First-principles data

Compound	Case	Method	Remark	Result
(101) face of α-cristobalite (SiO₂) bearing 4.9 single silanols (≡Si–OH) per square nanometre	reaction O-SiH2(NHtBu)* + H2O2 → O-SiH(NHtBu)(OH)* + H2O (oxidant's insertion; following O-H* + SiH2(NHtBu)2 → O-SiH2(NHtBu)* + tBuNH2; the grafted Si is bonded to one O of the surface), 1.63 nm² cell	RPBE//r²SCAN+rVV10	not checked against measurements	adsorption energy prior to reaction (negative values indicate binding) -0.31 eV; reaction energy from separated reactants to separated products -4.37 eV; energy of the separated products relative to the separated reactants for the best site identified -4.42 eV; reaction energy ΔE from non-interacting reactants to adsorbed products, desorption not included -4.69 eV; ΔE_des (gaseous product) 0.32 eV
Ge(110), with one F on each top Ge atom	etch step (*Ge)GeF3 + H(g) → *Ge• + GeHF3(g) (H• breaking the last Ge-Ge back bond; once the site has reacted with 2 F2), 1.36 nm² cell	r²SCAN+rVV10	not checked against measurements	pre-reaction adsorption energy, negative for a bound state -0.05 eV